When SnGe2Si3N8 (Pm, #6) (biaxially strained by +1.2% in the (001) plane) is calculated with MACE-MPA-0 (machine-learned potential), the E_strained − E_unstrained is 2.935 meV per atom and the ⟨σ_∥⟩ (tension positive) is 3.126 GPa.
We ran MACE-MPA-0 (machine-learned potential) on Pb2AlCo2 (P-3m1, #164) (biaxially strained by +1% in the (0001) plane) (remark: doubtful: it relaxed to a cell whose proportions differ from the given one's by over 8%) and found that its E_strained − E_unstrained is 1.805 meV per atom and its ⟨σ_∥⟩ (tension positive) is 1.380 GPa.